DFT results

ethylenediamine-assisted Si–O hydrolysis step in the aqueous etching of SiO2 (modeled by the Si(OSiH3)2F-OSiH3 cluster), 3 further explicit waters, etchant at 1 mol/L, associative path by ωB97M-V/C-PCM//B3LYP-D4 (remark: this method missed its lab check) => ΔG_RC relative to isolated reactants (T = 25 °C) 39.2 kJ mol⁻¹, Gibbs free energy of the first transition state (Si-O bond formation and H transfer) relative to the separated reactants at 25 °C 38.7 kJ mol⁻¹, free energy of intermediate 1 (adduct) at 25 °C with respect to the separated reactants -4.1 kJ mol⁻¹, Gibbs free energy of the second intermediate (adduct) relative to the separated reactants at 25 °C 27.6 kJ mol⁻¹, free energy at 25 °C of the third activated complex (cleavage of the Si-O bond) with the separated reactants taken as zero 41.0 kJ mol⁻¹, ΔG of the product complex vs. separated reactants (25 °C) 23.0 kJ mol⁻¹